Computed values

HSE06 + SOC predicts that ZnSeTe (25% Te)/MgS (substrate: GaAs(001)) has an electron barrier from ZnSe0.75Te0.25 into MgS of 0.481 eV, a hole barrier from ZnSe0.75Te0.25 into MgS of 2.12 eV, a calculated band gap of ZnSe0.75Te0.25 of 1.93 eV and a calculated band gap of MgS of 4.53 eV.

HSE06 + SOC gives In0.9375Al0.0625As0.875Sb0.125/In0.9375Al0.0625As0.75Sb0.25 (substrate: GaSb(001)) an electron barrier from In0.9375Al0.0625As0.875Sb0.125 into In0.9375Al0.0625As0.75Sb0.25 of 0.0509 eV, a hole barrier from In0.9375Al0.0625As0.875Sb0.125 into In0.9375Al0.0625As0.75Sb0.25 of -0.126 eV, a calculated band gap of In0.9375Al0.0625As0.875Sb0.125 of 0.250 eV and a calculated band gap of In0.9375Al0.0625As0.75Sb0.25 of 0.175 eV.

HSE06 + SOC predicts that InP/ZnS0.375Te0.625 on InP(110) (remark: this method failed a lab check: barrier for electrons) has an electron barrier from InP into ZnS0.375Te0.625 of 0.516 eV.

HSE06 + SOC predicts that Hg0.25Zn0.4375Mg0.3125S/HgZnSe (6.25% Hg) (substrate: GaAs(001)) has an electron barrier from Hg0.25Zn0.4375Mg0.3125S into Hg0.0625Zn0.9375Se of 0.352 eV, a hole barrier from Hg0.25Zn0.4375Mg0.3125S into Hg0.0625Zn0.9375Se of -0.726 eV, a calculated band gap of Hg0.25Zn0.4375Mg0.3125S of 2.45 eV and a calculated band gap of Hg0.0625Zn0.9375Se of 2.07 eV.

HSE06 + SOC predicts that Al0.1875Ga0.8125As/Al0.9375Ga0.0625As on GaAs(110) has an electron barrier from Al0.1875Ga0.8125As into Al0.9375Ga0.0625As of 0.000769 eV, a hole barrier from Al0.1875Ga0.8125As into Al0.9375Ga0.0625As of 0.429 eV, a calculated band gap of Al0.1875Ga0.8125As of 1.53 eV and a calculated band gap of Al0.9375Ga0.0625As of 1.96 eV.

HSE06 + SOC predicts that GaN/Al0.5625Ga0.4375N on Al0.5625Ga0.4375N(0001) has an electron barrier from GaN into Al0.5625Ga0.4375N of 0.682 eV, a calculated band gap of GaN of 3.29 eV and a calculated band gap of Al0.5625Ga0.4375N of 4.47 eV.

HSE06 + SOC predicts that CdS/ZnCdSe (50% Zn) (substrate: InP(110)) has an electron barrier from CdS into Zn0.5Cd0.5Se of 0.188 eV, a hole barrier from CdS into Zn0.5Cd0.5Se of -0.527 eV, a calculated band gap of CdS of 2.09 eV and a calculated band gap of Zn0.5Cd0.5Se of 1.75 eV.

HSE06 + SOC predicts that Hg0.5Zn0.25Cd0.25S0.1875Te0.8125/MgTe (substrate: MgTe(110)) has an electron barrier from Hg0.5Zn0.25Cd0.25S0.1875Te0.8125 into MgTe of 1.81 eV, a hole barrier from Hg0.5Zn0.25Cd0.25S0.1875Te0.8125 into MgTe of 0.874 eV, a calculated band gap of Hg0.5Zn0.25Cd0.25S0.1875Te0.8125 of 0.323 eV and a calculated band gap of MgTe of 3.01 eV.